Calculated properties

| Compound | Space group | Case | Method | Result |
|---|---|---|---|---|
| AgNiO3 | Cmmm | double counting: following, bands: r2scan, kelvin: 600 | r2SCAN+DMFT at 600 K, paramagnetic | paramagnet's gap by DMFT 0.0 eV; mass enhancement by DMFT 1.10; electronic heat capacity coefficient γ by DMFT, per formula unit 2.4 mJ/(mol K²); paramagnet's largest lasting local moment along one axis by DMFT 0.04 μB; largest instantaneous local moment along one axis by DMFT 1.19 μB |
| O5Ru2 | Cmmm, no. 65 | - | r2SCAN meta-GGA | shear modulus 88 GPa; Young's modulus 231 GPa |
| BeMn6Nb4Ni | P-3m1, no. 164 | (01-12) surface plane, without spin polarization | DFT (PBEsol) | surface energy 3.33 J/m2 |
| BN3Zr4 | Pm-3m, no. 221 | - | r2SCAN meta-GGA | volume 12.6 Å³/atom |
| Ti4VCo2B12 | Immm | - | r2SCAN meta-GGA | density 5.22 g/cm³; energy above competing phases 28 meV/atom; cohesive energy 6.51 eV/atom; states at Fermi level 0.23 per eV per atom |
| Ge2MgSe5 | C222_1, no. 20 | - | r2SCAN+rVV10 | volume 26.9 Å³/atom |
| CaHf5Pd | P4/nmm, no. 129 | - | r2SCAN meta-GGA | density 10.68 g/cm³; energy above competing phases 107 meV/atom; cohesive energy 5.55 eV/atom; states at Fermi level 0.93 per eV per atom |
| InPd2Sb | Pmn2_1, no. 31 | - | r2SCAN meta-GGA | volume 19.5 Å³/atom |